Calculated properties

| formula | space group | theory | result | experiment |
|---|---|---|---|---|
| W2Ag2CuAl3 | P4mm | r²SCAN | lattice constant a 3.800 Å; lattice constant c 8.391 Å; density 9.974 g/cm³; mean distance to the nearest neighbour 2.687 Å; mean distance from W to its 12 nearest neighbours 2.784 Å | - |
| AmOCl | P4/nmm | GGA-PBEsol | lattice constant a 3.935 Å; lattice constant c 6.670 Å; density 9.469 g/cm³; mean distance to the nearest neighbour 2.535 Å; mean distance from Cl to its 13 nearest neighbours 3.157 Å | a = 4 Å, density 8.96 g/cm³ (tetragonal, 298 K) |